## Cl1 H1 S1 Ti1 (R3m, #160), (0001) in-plane biaxial strain of +0.8%
HSE06+D3 results
computed lowest direct bandgap: 2.276 eV
mh* (harmonic average over directions): 0.959 mₑ
E_strained − E_unstrained: 1.147 meV atom⁻¹
average in-plane stress (tensile positive): 1.924 GPa

## Ir-Ag-Cu-Al compound IrAg2CuAl4 (P3m1, #156)
PET-OMat-S (machine-learned potential) results
lowest zone-center optical phonon frequency (negative if imaginary): 34.38 cm^-1

## V-Pd compound V4Pd (Fmmm, #69), at p = 12 GPa
HSE06 results
θD from the mean sound velocity: 365.4 K

## Be4 Cd2 Se3 Te3 (P3m1, #156)
MS-B86bl results
atomic volume: 23.9 Å3/atom